First-principles data

We ran AM05 on orthorhombic Ag3 Pd5 (#44) (remark: doubtful: it includes the strain energy of another functional's geometry) and found that its alloy formation energy referenced to the P63/mmc phases of silver and palladium is -42.65 meV/atom.
We ran PET-MAD-S 1.6 (machine-learned potential) on monoclinic Ag1 Pd7 (#12) and found that its alloy formation energy referenced to the P63/mmc phases of silver and palladium is -12.06 meV/atom.